First-principles data

gaseous AuCl2, name: gold dichloride by B2GP-PLYP-D3(BJ)//ωB97X-D3(BJ) (remark: not checked against measurements) -> ionization energy without geometry relaxation 10.91 eV, E(neutral) − E(anion) with both at the neutral equilibrium geometry 4.38 eV, AEA 4.47 eV, first VDE of the corresponding monoanion 4.66 eV
hydroxyl-covered monoclinic HfO2(-111) with OH densities of 2.3 nm⁻² (terminal) and 2.3 nm⁻² (bridging), C atom (in C7H12HfNO; bonded to H, 2 C and Hf; one of 5 alike) of the adsorbed product of the step O-Hf(C5H5)(NMe2)2* + H2O → O-Hf(C5H5)(NMe2)(OH)* + HNMe2 (earlier: HfCp(NMe2)3 binds at O-H and loses NMe2 as HNMe2), coverage 0.76 per nm² by r2SCAN ΔSCF on r2SCAN+rVV10 geometries (remark: its lab check passed, but had no case like this; the product may have lower forms) -> C 1s binding energy (referenced to the vacuum level of the adsorbate-free surface, calibrated to one measured line) 289.89 eV
Al3Sc [Pm-3m], free-standing 0.72 nm thick (110) film, 5 atomic layers, both faces Al-terminated by RPBE on rescaled r2SCAN geometries (remark: not checked against measurements) -> formation energy per atom relative to the bulk compound at 0 K (chemical potential of excess atoms taken from aluminum metal) 0.357 eV atom⁻¹, surface energy per nominal area at 0 K (excess atoms referenced to Al metal) 1.18 J m⁻²
non-crystalline InGaZnO4, Zn atom (bonded to 4 O; 3.51 Å from the defect) at an O vacancy holding two H (charge 0; as two H on metals; the missing O was bonded to 2 Ga and 1 Zn; nearest metals Ga at 1.9 Å, Zn at 2.1 Å, Ga at 2.5 Å, Ga at 3.1 Å and Zn at 3.4 Å) by DFT (r2SCAN) (remark: such values missed their lab check; a learned potential made the glass) -> C_Q(⁶⁷Zn) -18.7 MHz, EFG tensor asymmetry 0.53
(111)-oriented CoSi2 with a bare surface ending in the atomic planes Si, Co, Si, C atom (in C3H5O; bonded to 2 H and 2 C) of reacted EtCOOH (split into C3H5O (on Co and Si) and OH (on Si)), coverage 0.91 per nm² by PBEsol ΔSCF on r2SCAN+rVV10 geometries (remark: not checked against measurements; other products may be lower) -> core-level C 1s binding-energy shift (relative to C bonded to 2 H and 2 C in gaseous EtCOOH, after adding the adsorbate-free surface's work function) -1.82 eV
amorphous Ga-Zn oxide (Ga:Zn = 1:5), Ga atom (neighbours O at 1.78, 1.89, 1.89 and 1.90 Å; nearest metal Zn at 2.79 Å; 4.5 Å from the defect) at an O vacancy holding one H (charge 0; as H on metal; the missing O was bonded to 5 Zn; nearest metals Zn at 2.0 Å, Zn at 2.2 Å, Zn at 2.2 Å, Zn at 2.4 Å and Zn at 2.4 Å) by HSE06 on r2SCAN geometries (remark: a learned potential made the glass; it may ionize in a larger cell; this form is never the stable one in HSE06) -> s-like net spin within the atom's PAW radius 0.007 electrons, atomic p spin population (PAW sphere) 0.007 electrons, l = 2 spin population in the atom's PAW augmentation sphere 0.000 electrons
SiHCl* -> SiCl* + H* on RhSi(011) with the MnP structure, Si-terminated, in the b < a < c setting by harmonic transition-state theory on optB88-vdW//rev-vdW-DF2 (remark: the same calculation in rev-vdW-DF2 missed its lab check on barriers) -> log₁₀ of the forward rate constant k_f (s⁻¹) at 200 °C 7.6, log₁₀ of the forward rate constant k_f (s⁻¹) at 300 °C 8.6, log₁₀ of the forward rate constant k_f (s⁻¹) at 400 °C 9.3, common logarithm of the rate constant of the back reaction in s⁻¹ per site, at 300 °C and unit coverages 8.8
tricarbonyl(1,3-cyclohexadiene)ruthenium adsorbed on bare W(110), coverage 0.88 per nm², reacted: split into RuC8H8O2 (on W) and CO (on W), 1 Ru-C bond opened by rev-vdW-DF2 (remark: the same calculation in r2SCAN+rVV10 missed its lab check; other products may be lower) -> reactive adsorption energy E_ads vs. gas-phase adsorbate (more negative = stronger binding) -5.32 eV
MoP [P-6m2], free-standing 0.76 nm diameter [0001] nanowire, 10 atoms per repeat, as Mo5P5 by RPBE on rescaled r2SCAN geometries (remark: functionals differ widely on its moments) -> maximum atomic magnetic moment 0.14 μB, lowest site magnetic moment (largest moment taken as positive) 0.00 μB, summed site magnetic moments Σm_i per 10-atom cell 0.24 μB
amorphous phase of In-Ga-Zn-O with 1:2:1 cation stoichiometry, In atom (neighbours O at 2.09, 2.09, 2.15, 2.18, 2.24 and 2.34 Å; nearest metal Ga at 2.96 Å; 5.2 Å from the defect) at an O vacancy (charge +1; the missing O was bonded to 1 In and 2 Ga; nearest metals Ga at 1.7 Å, In at 2.7 Å, Ga at 2.9 Å, Ga at 3.0 Å and Zn at 3.1 Å) by DFT (r2SCAN) (remark: not checked against measurements; a learned potential made the glass; this method's Ga and In couplings were 30 to 70% too small in two measured radicals; the isotropic part lacks core polarization; this form is never the stable one in HSE06) -> ¹¹⁵In Fermi contact hyperfine coupling 39.1 MHz, smallest-magnitude eigenvalue of the In-115 hyperfine matrix 37.8 MHz, ¹¹⁵In A-tensor principal value (middle by absolute value) 38.0 MHz, ¹¹⁵In HFCC (largest-magnitude principal component) 41.3 MHz
clean (11-20) surface of AlN, neutral Si atom on Al's site, 1.07 nm² cell by HSE06-D3(BJ)//r2SCAN+rVV10 (remark: includes a rearrangement of the surface; its k-points omit Γ, so the gap may be too wide; the reference has a trapped carrier, so it depends on that one's depth) -> calculated gap of the thin slab with its surface states (with Si in the fourth atomic layer) 1.13 eV, highest occupied level of the slab (with Si in the fourth atomic layer, relative to vacuum) -3.39 eV, lowest unoccupied level of the slab (with Si in the fourth atomic layer, relative to vacuum) -2.26 eV
regular C-C bond with added H near the interface of SiO2 on the polar faces of 4H-SiC (model 4), 1.1 Å into the 4H-SiC from interface 1, the Si face, (0001), of 4H-SiC against SiO2 by HISS (remark: one site in one model; the passivant doesn't stay bonded at the defect; the defect moves or rebonds away from this site; the same calculation in HSE06 missed its lab check) -> +1/0 CTL referenced to the 4H-SiC VBM 1.83 eV, 0/-1 CTL referenced to the 4H-SiC VBM 2.67 eV